| Crystal | System | Functional | Remark | net Rh loading per cycle at T = 100 °C [atoms/nm²] |
|---|---|---|---|---|
| thermal ALD of Rh on Rh(111) from RhCp(CO)2, then chd | doses: 10 Pa for 2 s then 100 Pa for 10 s, with 5 s purges, chd: 1,3-cyclohexadiene | a mean-field microkinetic model on optB88-vdW//rev-vdW-DF2 (worse than guessing on published processes) | this model missed its lab check; the model has no sink for the precursor's carbon, so any that stays limits growth; no growth of Rh, with solid C favoured; that may be false, as this functional puts deposition too far uphill; not yet steady | 0.0099 |